Calculated properties

At the r²SCAN+rVV10 level, monoclinic Ba3PtP in No. 14 shows a nearest neighbours (Ba–Pt) of 3.13 Å and a nearest neighbours (Ba–P) of 3.20 Å.
At the r²SCAN+U level, trigonal AcFeIrO6 in No. 149 shows a nearest neighbours (Ir–O) of 1.93 Å, a nearest neighbours (Fe–O) of 2.01 Å and a nearest neighbours (Ac–O) of 2.52 Å.
According to r2SCAN, monoclinic Ag2ZrS3 in No. 12 has a nearest neighbours (Ag–S) of 2.43 Å and a nearest neighbours (Zr–S) of 2.44 Å.
According to r2SCAN, cubic Mg2PtAg in No. 225 has a nearest neighbours (Mg–Ag) of 2.78 Å and a nearest neighbours (Mg–Pt) of 2.78 Å.
At the r2SCAN level, cubic LuGaF6 in No. 225 shows a nearest neighbours (Ga–F) of 1.89 Å and a nearest neighbours (Lu–F) of 2.13 Å.
According to r2SCAN, orthorhombic Mo2Co5Ir in No. 38 has a nearest neighbours (Mo–Co) of 2.50 Å, a nearest neighbours (Co–Co) of 2.51 Å and a nearest neighbours (Co–Ir) of 2.51 Å.
According to r2SCAN, tetragonal K2TlNpF8 in No. 119 has a nearest neighbours (Np–F) of 2.20 Å, a nearest neighbours (K–F) of 2.72 Å and a nearest neighbours (Tl–F) of 2.75 Å.
At the r²SCAN+U level, MgCoP2O7 in P-1 shows a nearest neighbours (P–O) of 1.50 Å, a nearest neighbours (Co–O) of 2.00 Å and a nearest neighbours (Mg–O) of 2.03 Å.
At the r²SCAN+U level, Cs2V4O9 in I-42d shows a nearest neighbours (V–O) of 1.63 Å and a nearest neighbours (Cs–O) of 3.18 Å.
At the r2SCAN level, orthorhombic Mn2Pd3In in No. 65 shows a nearest neighbours (Mn–Pd) of 2.69 Å and a nearest neighbours (Pd–In) of 2.76 Å.
At the r²SCAN+rVV10 level, monoclinic UTeBr3 in No. 13 shows a nearest neighbours (U–Br) of 2.69 Å and a nearest neighbours (Te–Te) of 2.70 Å.
At the r²SCAN+rVV10 level, cubic ordered Mg0.75Cd0.25Te in No. 215 shows a nearest neighbours (Mg–Te) of 2.79 Å and a nearest neighbours (Cd–Te) of 2.83 Å.
According to r²SCAN+rVV10, monoclinic Rb2CrNpSe4 in No. 10 has a nearest neighbours (Cr–Se) of 2.66 Å, a nearest neighbours (Np–Se) of 2.88 Å and a nearest neighbours (Rb–Se) of 3.31 Å.
According to r2SCAN, monoclinic Ce2NiS4 in No. 11 has a nearest neighbours (Ni–S) of 2.16 Å and a nearest neighbours (Ce–S) of 2.79 Å.
At the r2SCAN level, monoclinic TlCeP2S6 in No. 14 shows a nearest neighbours (P–S) of 2.00 Å, a nearest neighbours (Ce–S) of 2.99 Å and a nearest neighbours (Tl–S) of 3.24 Å.
According to r2SCAN, orthorhombic BaPdPtIn5 in No. 44 has a nearest neighbours (Pd–In) of 2.59 Å, a nearest neighbours (Pt–In) of 2.62 Å and a nearest neighbours (Ba–Pt) of 3.63 Å.
At the r²SCAN+rVV10 level, Cs3LaBi2O6 in P-3m1 shows a nearest neighbours (Bi–O) of 2.05 Å, a nearest neighbours (La–O) of 2.41 Å and a nearest neighbours (Cs–O) of 3.14 Å.
At the r²SCAN+rVV10 level, cubic Rb2LiErCl6 in No. 225 shows a nearest neighbours (Li–Cl) of 2.52 Å, a nearest neighbours (Er–Cl) of 2.58 Å and a nearest neighbours (Rb–Cl) of 3.61 Å.
At the r2SCAN level, AuIrS2 in P63/mmc shows a nearest neighbours (Au–S) of 2.30 Å and a nearest neighbours (Ir–S) of 2.37 Å.
At the r2SCAN level, tetragonal Ti4IrZn in No. 123 shows a nearest neighbours (Ti–Ir) of 2.68 Å and a nearest neighbours (Ti–Zn) of 2.75 Å.
At the r2SCAN level, hexagonal MnRuIr6 in No. 187 shows a nearest neighbours (Ru–Ir) of 2.67 Å and a nearest neighbours (Mn–Ir) of 2.69 Å.
According to r2SCAN, orthorhombic GaAl14Ge in No. 38 has a nearest neighbours (Al–Ge) of 2.80 Å, a nearest neighbours (Al–Al) of 2.82 Å and a nearest neighbours (Ga–Al) of 2.82 Å.
At the r2SCAN level, monoclinic Li3ScBr4Cl2 in No. 5 shows a nearest neighbours (Li–Cl) of 2.51 Å, a nearest neighbours (Sc–Cl) of 2.51 Å and a nearest neighbours (Sc–Br) of 2.63 Å.
At the r²SCAN+rVV10 level, hexagonal Tb6FeSb2 in No. 189 shows a nearest neighbours (Tb–Fe) of 2.85 Å and a nearest neighbours (Tb–Sb) of 3.21 Å.
According to r2SCAN, TaWAl2 in Pm has a nearest neighbours (Al–Al) of 2.67 Å, a nearest neighbours (Ta–Al) of 2.67 Å and a nearest neighbours (W–Al) of 2.68 Å.
At the r2SCAN level, orthorhombic Rb3LaO3 in No. 74 shows a nearest neighbours (La–O) of 2.26 Å and a nearest neighbours (Rb–O) of 2.72 Å.
At the r2SCAN level, triclinic ordered In0.25Ga0.625Al0.125 in No. 2 shows a nearest neighbours (Ga–Al) of 2.65 Å, a nearest neighbours (Ga–Ga) of 2.68 Å and a nearest neighbours (In–Ga) of 2.89 Å.
According to r2SCAN, orthorhombic Y7Rh20B14 in No. 69 has a nearest neighbours (Rh–B) of 2.12 Å and a nearest neighbours (Y–Rh) of 2.99 Å.
According to r2SCAN, cubic NiAlSn in No. 216 has a nearest neighbours (Ni–Al) of 2.55 Å and a nearest neighbours (Ni–Sn) of 2.55 Å.
According to r²SCAN+rVV10, monoclinic SnBr4·5H2O in No. 15 has a nearest neighbours (O–H) of 0.97 Å, a nearest neighbours (Sn–O) of 2.14 Å, a nearest neighbours (H–Br) of 2.43 Å and a nearest neighbours (Sn–Br) of 2.57 Å.
According to r²SCAN+rVV10, rhombohedral CsICl2 (cesium dichloroiodide) in No. 166 has a nearest neighbours (I–Cl) of 2.55 Å and a nearest neighbours (Cs–Cl) of 3.58 Å.
According to r2SCAN, monoclinic CsAsO3 in No. 14 has a nearest neighbours (As–O) of 1.64 Å and a nearest neighbours (Cs–O) of 3.07 Å.